| Crystal | Space group | System | Method | Remark | Result | observed |
|---|---|---|---|---|---|---|
| NaInSe2 | R-3m | in the unit cell of NaInS2 | PBEsol | - | theoretical lowest direct bandgap 1.310 eV | - |
| iron diselenide | C2/m | - | r2SCAN+SOC | - | theoretical lowest direct bandgap 0.603 eV | - |
| Hf3S5Te | P31m | - | HSE06+D3(BJ) | - | theoretical lowest direct bandgap 1.991 eV | - |
| Ga2AlB3N6 | P-62m | - | r2SCAN+D3(BJ) | - | theoretical lowest direct bandgap 2.204 eV | - |
| Sr4Ti3O10 | I4/mmm | at 12 GPa | M06-2X | - | theoretical lowest direct bandgap 7.269 eV | - |
| GaAlPAs | Pmm2 | -3% (001) biaxial strain | evGW@r2SCAN | - | theoretical lowest direct bandgap 2.379 eV | - |
| arsenic pentachloride | P2_1/c | - | LC-ωPBE | - | theoretical lowest direct bandgap 8.106 eV | - |
| Li3MoO3Br3 | R3 | - | TM | - | theoretical lowest direct bandgap 2.316 eV | - |
| Ge4SO7 | R3 | - | r2SCAN | doubtful: two programs disagree under PBEsol | theoretical lowest direct bandgap 0.994 eV | - |
| ScGaInYN4 | Pm | - | HSE06 | - | theoretical lowest direct bandgap 2.936 eV | - |
| In2Ga2GeO8 | C2/m | -3% (001) biaxial strain | r2SCAN | - | theoretical lowest direct bandgap 2.525 eV | - |
| Pb2SnTi3O9 | P4/mmm | external pressure of 2 GPa | HSE06 | - | theoretical lowest direct bandgap 2.342 eV | - |
| BeCdGeO4 | I-4 | - | HSE06 | - | theoretical lowest direct bandgap 4.456 eV; hole effective mass (harmonic mean over directions) 1.735 m_e; Voigt–Reuss–Hill shear modulus 51.60 GPa; E_Hill 133.7 GPa; second-order elastic constant C11 198.6 GPa; second-order elastic constant C12 98.77 GPa | - |
| zinc silicate-V | - | +3% (001) biaxial strain | DD-r2SCANH | - | theoretical lowest direct bandgap 5.427 eV | unstrained Zn2SiO4 (willemite, R-3): band gap = 5.4 eV |
| C3H9ISn | P2_1/m | external pressure of 4.5 GPa | HSE06+D3(BJ) | doubtful: the cell isn't fully relaxed | theoretical lowest direct bandgap 4.457 eV | - |
| In5Ga2P5As2 | Imm2 | - | r2SCAN | - | theoretical lowest direct bandgap 0.761 eV | - |